DFT results

Within r2SCAN, a neutral Zn vacancy (V_Zn) (site 3 of 3) in Sr2AuZn4Sn3 (P-4m2, tetragonal) (30-atom cell, from the pure elements) is found to have a formation energy of 0.54 eV. Within r2SCAN, Y5RhAu4 (P4/mmm, tetragonal) is found to have a cell volume per atom of 22.4 Å^3/atom. Within r2SCAN+rVV10, Cu substituting for Ru (Cu_Ru) in Ru3Rh (P6_3/mmc, hexagonal) (1 in 18) is found to have a substitution energy of 0.67 eV. HfZrCu6 (Pmm2, orthorhombic) was studied in r2SCAN, where its a equals 4.409 Å, its b-axis lattice constant equals 5.641 Å and its lattice parameter c equals 4.514 Å. The (010) surface of WSnS3Te (Imm2) (8.7 Å film) was studied in r2SCAN, where its mean nearest-neighbour (NN) spacing equals 2.462 Å, its film thickness (nucleus to nucleus) equals 7.930 Å and its shortest interatomic distance equals 2.308 Å. Within r2SCAN, an Y4TaN5(110) slab (I4, tetragonal) (15.8 Å film) is found to have a work function of 2.65 eV. Mg substituting for Ca (Mg_Ca) (next to 8 Au, 4 Bi and 2 Ca) in Ca2Au3Bi (P6/mmm, hexagonal) (8.33% Mg) was studied in r2SCAN (remark: doubtful: a reported test of magnetic order or of stability may not show what is said of it), where its average distance from the dopant site to its 14 nearest neighbors equals 3.284 Å. Within rVV10, HfTiS4 (C2/m, monoclinic) is found to have a bulk elastic modulus of 41 GPa. Within rev-vdW-DF2, Pb substituting for Mg (Pb_Mg) in calcium titanate-type magnesium aluminate (1 in 6) is found to have a computed widest DOS gap near the Fermi level EF of 3.273 eV and a computed HOMO-LUMO gap of 3.273 eV. Ni substituting for Ir (Ni_Ir) in RuIr3 (P6_3/mmc, hexagonal) (1 in 18) was studied in LDA, where its density of states N(E) averaged over approximately EF ± 0.4 eV equals 1.115 states/eV per atom. Ir4AgCu (Amm2) was studied in r2SCAN, where its cell volume per atom equals 14.3 Å^3/atom. Within LDA, Ti8In19Hg (Cmmm) (remark: doubtful: the average over energy may be far from the value at the Fermi level itself, and can even change the other way) is found to have a density of states N(E) averaged over approximately EF ± 0.4 eV of 0.715 states/eV per atom.